First-principles data

Compound	Symmetry	System	Theory	Remark	Result
La5Y3Sb8	R-3m	+0.75% biaxial strain in the (0001) plane	DFT-r2SCAN	-	energy relative to the unstrained cell 1.047 meV/atom; mean in-plane stress, positive in tension 0.693 GPa
Al3Fe2Sn	Fd-3m, no. 227	-	DFT-PBEsol	-	volume 14.6 Å³ per atom
Ba2HO3V	Immm, no. 71	-	r2SCAN+rVV10	-	mean electron mass 2.46 electron masses
Au3Cd	I4/mmm, no. 139	-	PBEsol+SOC	-	density of states within about 0.2 eV of the Fermi level 0.311 states/eV per atom; mean Fermi velocity 11.91 10⁵ m/s
Hf2InSc4Tl	P4/mmm, no. 123	-	DFT-r2SCAN	-	lattice constant a 3.308 Å; lattice constant c 33.51 Å; density 7.755 g/cm³; mean distance to the nearest neighbour 3.128 Å; shortest distance from Hf to its first shell of neighbours 3.159 Å; longest distance from Hf to its first shell of neighbours 3.308 Å
BaCdSeTe	R3m	-	DFT-HSE06	-	volume 32.2 Å³ per atom
Xe	Im-3m	at 1.5 GPa	r2SCAN+rVV10	-	volume 48.3 Å³ per atom
ordered ScTe0.75Se0.25	Cmmm, no. 65	-	DFT-r2SCAN	-	volume 24.3 Å³ per atom
AcLaSeTe3Tl2	C2/m, no. 12	-0.5% (001) biaxial strain	DFT-r2SCAN	-	volume 38.0 Å³ per atom
O5Ti4	I4/m, no. 87	+2% biaxial (100) strain at constant perpendicular cell length	PET-OMat-S (machine-learned potential)	-	energy relative to the unstrained cell 11.50 meV/atom; mean in-plane stress, positive in tension 8.661 GPa
Ca2PdH4	I4/mmm	-	DFT-r2SCAN	-	elastic constant C13 27.13 GPa; elastic constant C33 102.2 GPa; elastic constant C44 22.07 GPa; Poisson's ratio (Hill average) 0.253; longitudinal speed of sound in a polycrystal 4.982 km/s; transverse speed of sound in a polycrystal 2.866 km/s
Au2GaSn2	Cmc2_1, no. 36	+2.4% uniaxial strain parallel to [010]	OFR2	-	density of states within about 0.2 eV of the Fermi level 0.259 states/eV per atom
LuMgSn2	P4/nmm, no. 129	-	PET-OMAD-S (machine-learned potential)	-	shear modulus (Hill average) 26.87 GPa; Young's modulus (Hill average) 69.63 GPa; elastic constant C11 85.44 GPa; elastic constant C12 58.52 GPa; elastic constant C13 39.96 GPa; elastic constant C33 71.67 GPa
BiF5N2	Immm, no. 71	-	DFT (LDA)	doubtful: it includes the strain energy of another functional's geometry	energy of formation -1.48 eV per atom
Ge5NiTaTi	P4/mmm, no. 123	-	DFT-HSE06	-	calculated band gap 0.00 eV
Al3CN5Ti3	P3m1, no. 156	-	PET-OMat-S (machine-learned potential)	-	volume 9.2 Å³ per atom